Computed values

Task: estimate the r²SCAN result for CoAgCuBr$_{4}$ (space group No. 82) (+1.5% uniaxial strain along [110]).
Answer: lowest optical phonon at the zone centre (negative if imaginary) 34.99 cm⁻¹

Task: estimate the PBEsol result for LaCu2InO4 (space group P-3m1) (+3% biaxial strain in the (0001) plane, other dimensions held) (remark: without LO-TO splitting).
Answer: highest zone-center phonon 665 cm-1

Q: What does SevenNet-l3i5 (machine-learned potential) give for Pd5Li (space group Cmmm)?
A: The formation energy is -0.2 eV/atom.

Q: What does HSE06 give for monoclinic Na2YScSe4 (space group P2/m)?
A: The formation energy is -1.9 eV/atom.

Task: estimate the r²SCAN result for Pd$_{3}$Mo (space group No. 166) (+2.25% shear strain between [1-100] and [11-20]).
Answer: lowest optical phonon at the zone centre (negative if imaginary) 67.94 cm⁻¹

Task: estimate the HISS result for NiRhCaSi$_{2}$ (space group No. 119).
Answer: density of states within about 0.2 eV of the Fermi level 0.407 states/eV per atom

Task: estimate the MACE-MPA-0 (machine-learned potential) result for Zn$_{2}$TiSi (space group No. 123) (-2% biaxial strain in the (001) plane) (remark: without LO-TO splitting).
Answer: highest zone-center phonon 339 cm-1

Q: What does HSE06+D3(BJ) give for ScBiSb2Se2Te4 (space group Pm) (+1% biaxial strain in the (010) plane)?
A: The computed smallest direct gap is 1.238 eV.